Simulation summary

## CaBiBS4 [C2/m, No. 12]
r²SCAN+rVV10 results
remark: elastically unstable
elastic stiffness constant C46: 4.6 GPa

## HfRh6Ga5 [Cmmm, No. 65]
r2SCAN meta-GGA results
rigidity modulus: 76.3 GPa
elastic modulus: 204 GPa
Poisson ratio (ν): 0.34
ρ_calc: 11.2 g/cm^3
bulk modulus: 208 GPa
Ranganathan–Ostoja-Starzewski anisotropy index: 0.71

## LaY4Ag [P4/mmm, No. 123]
r2SCAN meta-GGA results
ωp: 2.80 eV
rms band velocity at the Fermi level: 3.34 ×10⁵ m/s
bulk resistivity × electron mean free path: 22.2 ×10⁻¹⁶ Ω m²
plasma frequency along the direction where it is lowest: 1.29 eV
maximum plasma frequency: 3.30 eV
resistivity × MFP along the best axis: 16.2 ×10⁻¹⁶ Ω m²

## CoNi7Si8 [P-1]
r2SCAN meta-GGA results
average Bader volume of Co: 12.0 Å³
average Bader volume of Ni: 12.0 Å³
average Bader volume of Si: 11.7 Å³

## LaSn2S4 [Cmcm, No. 63]
r²SCAN+rVV10 results
DOS(EF): 0.43 per eV per atom

## BaCuAgGe2 [I-4m2]
r2SCAN meta-GGA results
unscreened intraband plasma energy: 5.30 eV
smallest principal value of unscreened ħω_p: 4.77 eV
lowest plasmon energy: 12.39 eV
fraction of incident sunlight absorbed by an opaque specimen: 48 %
luminous transmittance T_lum for a 10 nm thin film: 37 %
width of the photon-energy range with hyperbolic dispersion: 0.00 eV

## NaNd(SO4)2 [P-1, No. 2]
r2SCAN meta-GGA results
rigidity modulus: 31.3 GPa
elastic modulus: 81.1 GPa
Poisson ratio (ν): 0.29
ρ_calc: 3.89 g/cm^3
bulk modulus: 62.9 GPa
Ranganathan–Ostoja-Starzewski anisotropy index: 1.4
experimental value: density = 3.88 g/cm³ (X-ray density)

## CaCuGa [Imm2, No. 44]
r2SCAN meta-GGA results
resistivity × MFP, worst axis: 24.6 ×10⁻¹⁶ Ω m²